First-principles data

Within rVV10, Hf2TaNbS4Se4 [C2/m] is found to have a softest optical mode frequency at q = 0 (negative if unstable) of 60.84 cm^-1.

Within hybrid DFT (HSE06), InCrO2 [R-3m] (+1.5% biaxial strain in the (11-20) plane) is found to have a softest optical mode frequency at q = 0 (negative if unstable) of 71.52 cm^-1.

Within DFT (r2SCAN), Eu2O2Se [P-3m1] is found to have a softest optical mode frequency at q = 0 (negative if unstable) of 98.24 cm^-1.

Within DFT (PBEsol), V2Cu [P21/m] is found to have a softest optical mode frequency at q = 0 (negative if unstable) of 98.77 cm^-1.

In5Ga2P5As2 [R3m] (at 2 GPa) was studied in DFT (PBEsol), where its softest optical mode frequency at q = 0 (negative if unstable) equals 28.75 cm^-1.

Within DFT (LDA), Mg2ScSn [P4/mmm] is found to have a softest optical mode frequency at q = 0 (negative if unstable) of 147.0 cm^-1.

Cd2Mg2SeTe3 [P3m1] (+3% shear strain between [1-100] and [11-20]) was studied in DFT (r2SCAN), where its softest optical mode frequency at q = 0 (negative if unstable) equals 24.48 cm^-1, its average high-frequency dielectric constant equals 5.866 and its orientationally averaged refractive index in the long-wavelength limit equals 2.422.

CdZn4S3Te2 [R3m] (+1.5% biaxial strain in the (11-20) plane, other dimensions held) was studied in DFT (PBEsol), where its softest optical mode frequency at q = 0 (negative if unstable) equals 29.12 cm^-1.

Within DFT (PBEsol), CdO [I4/m] (+3.6% uniaxial strain along [100], other dimensions held) is found to have a softest optical mode frequency at q = 0 (negative if unstable) of 45.28 cm^-1.

Within rVV10, Sn2S3 [R-3m] is found to have a softest optical mode frequency at q = 0 (negative if unstable) of 25.70 cm^-1.

Hf3Pt3Ge2C [I-4m2] (on the lattice of Ti3Pt3Ge2C) was studied in DFT (r2SCAN), where its softest optical mode frequency at q = 0 (negative if unstable) equals 47.75 cm^-1.

Within DFT (LDA), MgZr2Al [P4/mmm] is found to have a softest optical mode frequency at q = 0 (negative if unstable) of 114.3 cm^-1.

Within DFT (PBEsol), Ba3AlO [Pm-3m] is found to have a softest optical mode frequency at q = 0 (negative if unstable) of 30.41 cm^-1.

Within PET-OMat-S (machine-learned potential), In6PSb5 [C222] (at 0.5 GPa) is found to have a softest optical mode frequency at q = 0 (negative if unstable) of 35.33 cm^-1.

Li4Cu [I4/mmm] was studied in hybrid DFT (HSE06), where its softest optical mode frequency at q = 0 (negative if unstable) equals 77.79 cm^-1.

Sc3In3GaN7 [R3m] (+1% biaxial strain in the (0001) plane) was studied in DFT (r2SCAN), where its softest optical mode frequency at q = 0 (negative if unstable) equals 64.85 cm^-1, its average high-frequency dielectric constant equals 8.867 and its orientationally averaged refractive index in the long-wavelength limit equals 2.978.

AgCuGa2O4 [P-6m2] (-1.2% biaxial strain in the (0001) plane) was studied in DFT (PBEsol), where its softest optical mode frequency at q = 0 (negative if unstable) equals 44.95 cm^-1.

Within DFT (PBEsol), Al2Y [I4/mmm] is found to have a softest optical mode frequency at q = 0 (negative if unstable) of 165.4 cm^-1.

Within r2SCAN+D3(BJ), Ag2ZrCl6 [R-3] is found to have a softest optical mode frequency at q = 0 (negative if unstable) of 31.05 cm^-1.

Within Hartree-Fock+SOC, LiRhF4 [Cmmm] (+2.4% uniaxial strain along [010]) is found to have a softest optical mode frequency at q = 0 (negative if unstable) of 83.47 cm^-1.

chalcopyrite GaAlN2 was studied in DFT (r2SCAN), where its softest optical mode frequency at q = 0 (negative if unstable) equals 218.0 cm^-1, its mean κ_lat (T = 300 K) equals 97.12 W/mK, its phonon thermal conductivity perpendicular to the c-axis at room temperature equals 95.26 W/mK, its lattice contribution to the c-axis thermal conductivity at room temperature equals 100.8 W/mK and its isotropic average of the lattice thermal conductivity tensor at room temperature in the absence of isotopic disorder equals 102.3 W/mK.

In6Si5 [R-3c] was studied in DFT (r2SCAN), where its softest optical mode frequency at q = 0 (negative if unstable) equals 47.06 cm^-1.

Within DFT (LDA), MoRu3Si2 [P4/mmm] is found to have a softest optical mode frequency at q = 0 (negative if unstable) of 90.74 cm^-1.

Within DFT (PBEsol), InGaB2N4 [Amm2] (+3.6% uniaxial strain along [010], other dimensions held) is found to have a softest optical mode frequency at q = 0 (negative if unstable) of -172.8 cm^-1, an average high-frequency dielectric constant of 6.536 and an orientationally averaged refractive index in the long-wavelength limit of 2.557.